Calculated properties

Task: estimate the r2SCAN+rVV10 result for Hg₂SO₄ (P2/c, No. 13).
Answer: nearest-neighbour S–O distance 1.46 Å and nearest-neighbour Hg–O distance 2.20 Å

Task: estimate the r2SCAN+U result for MoLaBa₂O₆ (P2₁/c, No. 14).
Answer: nearest-neighbour Mo–O distance 1.92 Å, nearest-neighbour La–O distance 2.34 Å and nearest-neighbour Ba–O distance 2.72 Å

Q: What does r2SCAN give for Ca2In2O5 (Ima2)?
A: The nearest-neighbour In–O distance is 2.03 Å and the nearest-neighbour Ca–O distance is 2.29 Å.

Task: estimate the r2SCAN+rVV10 result for MnAsSe4 (C2/m).
Answer: nearest-neighbour Mn–Se distance 2.46 Å and nearest-neighbour As–Se distance 2.58 Å